Simulation summary

SevenNet-l3i5 (machine-learned potential) run on YRu2CP [Cmcm], (100) surface, 5.6 Å film finished: surface energy = 1.57 J/m2
SevenNet-l3i5 (machine-learned potential) run on RhPt₄ [I4/m, tetragonal] finished: shear modulus (Hill average) = 62.92 GPa, Young's modulus (Hill average) = 173.5 GPa, elastic constant C11 = 308.2 GPa, elastic constant C12 = 195.1 GPa, elastic constant C13 = 212.8 GPa, elastic constant C33 = 288.2 GPa
r²SCAN run on NiZnAs [P4/nmm], (001) surface, 16.6 Å film finished: work function = 4.49 eV
GGA-PBEsol run on HfTi₂CrC₄ [P-1, triclinic], B dopant on a C site (next to 2 Cr, 1 Hf and 3 Ti), 1 in 16 finished: lattice constant a = 3.064 Å, lattice constant b = 5.276 Å, lattice constant c = 5.304 Å, mean distance from the doped site to its 6 nearest neighbours = 2.201 Å, change in volume per atom = 0.446 %
HSE run on Ta3Ru4Cu [Pmmm], neutral Cu-on-Ta antisite (8-fold site), 32-atom cell finished: density of states within about 0.4 eV of the Fermi level = 0.311 states/eV per atom
HSE03 run on Ru₂PtNiAl₄ [R-3m, rhombohedral], (11-20) facet, 6.3 Å film finished: work function = 4.85 eV
r2SCAN+D3(BJ) run on 1T-SiTe₂, Se dopant on a Si site, 25% Se finished: density of states within about 0.4 eV of the Fermi level = 0.341 states/eV per atom
HSE12s run on TaW₂Mo [P4mm, tetragonal], (110) facet, 9.0 Å film finished: work function = 4.75 eV
HSE run on Th₂Al₂C₃ [Pnnm, orthorhombic], (010) facet, 11.5 Å film (remark: doubtful: it includes the strain energy of another functional's geometry) finished: surface energy = 2.18 J/m2
r²SCAN run on CoNiInSb [P21], (100) surface, 14.6 Å film finished: mean distance to the nearest neighbour = 2.539 Å, distance between the film's outermost nuclei = 14.11 Å, shortest distance between two atoms = 2.471 Å
r2SCAN+rVV10 run on RuCoGaGe [F-43m], (110) surface, 10.4 Å film finished: density of states within about 0.2 eV of the Fermi level = 0.452 states/eV per atom
HSE run on SrMg₂Bi₂ [C2/m, monoclinic], (110) facet, 9.0 Å film (remark: doubtful: it includes the strain energy of another functional's geometry) finished: surface energy = 0.42 J/m2